Calculated properties

- NiRh2Pd in P4/mmm: DFT-r2SCAN Ni 3d PDOS at EF (states/eV/Ni atom) 1.21, Rh 4d PDOS at EF (states/eV/Rh atom) 1.24, Pd 4d PDOS at EF (states/eV/Pd atom) 0.62
- Sc12Fe6Sn in Im-3: DFT-r2SCAN Sc 3d PDOS at EF (states/eV/Sc atom) 0.77, Fe 3d PDOS at EF (states/eV/Fe atom) 0.65, Sn 5s PDOS at EF (states/eV/Sn atom) 0.008, Sn 5p PDOS at EF (states/eV/Sn atom) 0.18
- Sc8FeSn2 in Immm: DFT-r2SCAN Sc 3d PDOS at EF (states/eV/Sc atom) 0.84, Fe 3d PDOS at EF (states/eV/Fe atom) 0.39, Sn 5s PDOS at EF (states/eV/Sn atom) 0.007, Sn 5p PDOS at EF (states/eV/Sn atom) 0.11
- Zr6In2C in P4/mmm: DFT-r2SCAN Zr 4d PDOS at EF (states/eV/Zr atom) 0.97, In 5s PDOS at EF (states/eV/In atom) 0.011, In 5p PDOS at EF (states/eV/In atom) 0.16, C 2p PDOS at EF (states/eV/C atom) 0.13
- Ta4Nb3Fe in P4/mmm: DFT-r2SCAN Ta 5d PDOS at EF (states/eV/Ta atom) 0.86, Nb 4d PDOS at EF (states/eV/Nb atom) 1.01, Fe 3d PDOS at EF (states/eV/Fe atom) 0.60
- PrCoSi in P4/nmm: DFT-r2SCAN Pr 5d PDOS at EF (states/eV/Pr atom) 0.39, Co 3d PDOS at EF (states/eV/Co atom) 0.28, Si 3p PDOS at EF (states/eV/Si atom) 0.19
- Zr3AuN in Pm-3m: DFT-r2SCAN Zr 4d PDOS at EF (states/eV/Zr atom) 0.83, Au 5d PDOS at EF (states/eV/Au atom) 0.17, N 2p PDOS at EF (states/eV/N atom) 0.052
- PdAu5Bi4 in I4: DFT-r2SCAN Pd 4d PDOS at EF (states/eV/Pd atom) 0.30, Au 5d PDOS at EF (states/eV/Au atom) 0.11, Bi 6s PDOS at EF (states/eV/Bi atom) 0.021, Bi 6p PDOS at EF (states/eV/Bi atom) 0.64
- CuAsTeO6 in P-31c: r2SCAN+U Cu 3d PDOS at EF (states/eV/Cu atom) 0.21, As 4s PDOS at EF (states/eV/As atom) 0.00, As 4p PDOS at EF (states/eV/As atom) 0.00, Te 5s PDOS at EF (states/eV/Te atom) 0.00, Te 5p PDOS at EF (states/eV/Te atom) 0.00, O 2p PDOS at EF (states/eV/O atom) 0.007
- Ce3Nd5N8 in R-3m: DFT-r2SCAN Ce 5d PDOS at EF (states/eV/Ce atom) 0.20, Ce 4f PDOS at EF (states/eV/Ce atom) 1.86, Nd 5d PDOS at EF (states/eV/Nd atom) 0.27, N 2p PDOS at EF (states/eV/N atom) 0.042
- Sc2Pd8Si in Immm: DFT-r2SCAN Sc 3d PDOS at EF (states/eV/Sc atom) 0.36, Pd 4d PDOS at EF (states/eV/Pd atom) 0.11, Si 3p PDOS at EF (states/eV/Si atom) 0.39
- LaNiAuGe2 in I-4m2: DFT-r2SCAN La 5d PDOS at EF (states/eV/La atom) 0.49, La 4f PDOS at EF (states/eV/La atom) 0.088, Ni 3d PDOS at EF (states/eV/Ni atom) 0.70, Au 5d PDOS at EF (states/eV/Au atom) 0.11, Ge 4s PDOS at EF (states/eV/Ge atom) 0.041, Ge 4p PDOS at EF (states/eV/Ge atom) 0.26
- PdTeS in C2/m: DFT-r2SCAN Pd 4d PDOS at EF (states/eV/Pd atom) 0.29, Te 5s PDOS at EF (states/eV/Te atom) 0.022, Te 5p PDOS at EF (states/eV/Te atom) 0.46, S 3p PDOS at EF (states/eV/S atom) 0.13
- ZrTa2Ga4 in I4/mmm: DFT-r2SCAN Zr 4d PDOS at EF (states/eV/Zr atom) 0.42, Ta 5d PDOS at EF (states/eV/Ta atom) 0.33, Ga 4s PDOS at EF (states/eV/Ga atom) 0.020, Ga 4p PDOS at EF (states/eV/Ga atom) 0.053
- Mg3Rh4Ga in R-3m: DFT-r2SCAN Rh 4d PDOS at EF (states/eV/Rh atom) 0.49, Ga 4s PDOS at EF (states/eV/Ga atom) 0.045, Ga 4p PDOS at EF (states/eV/Ga atom) 0.35
- Tl3Sc2InTe6 in C2/m: r2SCAN+rVV10 Te 5p PDOS at EF (states/eV/Te atom) 0.092